formula; symmetry; functional; result
Li₂CaUSe₄; P2/m; DFT (r2SCAN); "electron DOS effective mass 3.1 m_e; NC (300 K) 1.4e+20 per cm³; spacing of the two lowest conduction bands in the spin channel of the CBM 0.25 eV; mh* 1.9 m_e; valence band DOS mass 3.4 m_e; valence-band effective DOS at 300 K 1.6e+20 per cm³"
CsK₂Au₃P₂; R-3m; r2SCAN+rVV10; "electron DOS effective mass 0.34 m_e; NC (300 K) 5.1e+18 per cm³; energy separation to the next conduction band 0.41 eV; mh* 0.65 m_e; valence band DOS mass 2.1 m_e; valence-band effective DOS at 300 K 7.4e+19 per cm³"
Ga₂SeS₂; Cc; DFT (r2SCAN); "electron DOS effective mass 0.26 m_e; NC (300 K) 3.4e+18 per cm³; energy separation to the next conduction band 0.40 eV; mh* 1.4 m_e; valence band DOS mass 2.7 m_e; valence-band effective DOS at 300 K 1.1e+20 per cm³"
V₃(PO₄)₂; P2₁/c; r2SCAN+U; "electron DOS effective mass 0.57 m_e; NC (300 K) 1.1e+19 per cm³; spacing of the two lowest conduction bands in the spin channel of the CBM 0.42 eV; valence band DOS mass 30 m_e; valence-band effective DOS at 300 K 4.1e+21 per cm³; energy offset ΔE to the next same-spin valence band 0.00 eV"
Li4RaN2; I41/amd; DFT (r2SCAN); "electron DOS effective mass 0.26 m_e; NC (300 K) 3.3e+18 per cm³; energy separation to the next conduction band 1.04 eV; mh* 2.5 m_e; valence band DOS mass 5.6 m_e; valence-band effective DOS at 300 K 3.4e+20 per cm³"
Li5IrO4; C2/m; DFT (r2SCAN); "electron DOS effective mass 4.4 m_e; NC (300 K) 2.3e+20 per cm³; spacing of the two lowest conduction bands in the spin channel of the CBM 0.35 eV; mh* 5.0 m_e; valence band DOS mass 4.6 m_e; valence-band effective DOS at 300 K 2.4e+20 per cm³"
Li₃CmSe₃; R-3; DFT (r2SCAN); "electron DOS effective mass 19 m_e; NC (300 K) 2.2e+21 per cm³; spacing of the two lowest conduction bands in the spin channel of the CBM 0.02 eV; mh* 1.0 m_e; valence band DOS mass 1.4 m_e; valence-band effective DOS at 300 K 4e+19 per cm³"
CoCl₂·4H₂O; P2₁/c; r2SCAN+U+rVV10; "electron DOS effective mass 34 m_e; NC (300 K) 5e+21 per cm³; spacing of the two lowest conduction bands in the spin channel of the CBM 0.00 eV; mh* 21 m_e; valence band DOS mass 12 m_e; valence-band effective DOS at 300 K 1.1e+21 per cm³"
Li(NH₃)₂Cl; C2/c; r2SCAN+rVV10; "electron DOS effective mass 0.58 m_e; NC (300 K) 1.1e+19 per cm³; energy separation to the next conduction band 2.66 eV; mh* 3.0 m_e; valence band DOS mass 7.7 m_e; valence-band effective DOS at 300 K 5.4e+20 per cm³"
C18H10Cl2; P-1; r2SCAN+rVV10; "electron DOS effective mass 5.5 m_e; NC (300 K) 3.2e+20 per cm³; energy separation to the next conduction band 0.08 eV; mh* 4.0 m_e; valence band DOS mass 3.4 m_e; valence-band effective DOS at 300 K 1.6e+20 per cm³"
TlMnPuCl₆; P-31c; r2SCAN+U+rVV10; "electron DOS effective mass 11 m_e; NC (300 K) 9.7e+20 per cm³; spacing of the two lowest conduction bands in the spin channel of the CBM 0.00 eV; separation between the spin-up and spin-down conduction band minima 1.68 eV; valence band DOS mass 24 m_e; valence-band effective DOS at 300 K 2.9e+21 per cm³"
SrTiV2O8; C2/c; DFT (r2SCAN); "electron DOS effective mass 1.7 m_e; NC (300 K) 5.6e+19 per cm³; energy separation to the next conduction band 0.33 eV; mh* 3.6 m_e; valence band DOS mass 6.0 m_e; valence-band effective DOS at 300 K 3.7e+20 per cm³"
Rb2USe2S2; Immm; r2SCAN+rVV10; "electron DOS effective mass 6.7 m_e; NC (300 K) 4.4e+20 per cm³; energy separation to the next conduction band 0.05 eV; mh* 1.2 m_e; valence band DOS mass 1.2 m_e; valence-band effective DOS at 300 K 3.3e+19 per cm³"
LaSc₃Se₆; P2₁/m; DFT (r2SCAN); "electron DOS effective mass 1.0 m_e; NC (300 K) 2.6e+19 per cm³; energy separation to the next conduction band 0.41 eV; mh* 0.49 m_e; valence band DOS mass 0.60 m_e; valence-band effective DOS at 300 K 1.2e+19 per cm³"
La₂O₂Se; I4/mmm; DFT (r2SCAN); "electron DOS effective mass 1.6 m_e; NC (300 K) 5.1e+19 per cm³; energy separation to the next conduction band 0.16 eV; mh* 0.81 m_e; valence band DOS mass 4.2 m_e; valence-band effective DOS at 300 K 2.2e+20 per cm³"
Rb2Mg2BiSb; P4mm; r2SCAN+rVV10; "electron DOS effective mass 0.13 m_e; NC (300 K) 1.2e+18 per cm³; energy separation to the next conduction band 0.04 eV; mh* 0.57 m_e; valence band DOS mass 2.0 m_e; valence-band effective DOS at 300 K 6.9e+19 per cm³"